Simulation summary

We ran ωB97M-V with measured sublimation enthalpies and rev-vdW-DF2's formation energy of the solid on the reaction 1/2 [CoCl2]2(g) + 6 SiH2I2(g) → CoSi2(s) + 3 SiI4(g) + SiCl2(g) + 6 H2(g) (remark: this method missed its lab check) and found that its reaction enthalpy at 298 K is -1.94 eV.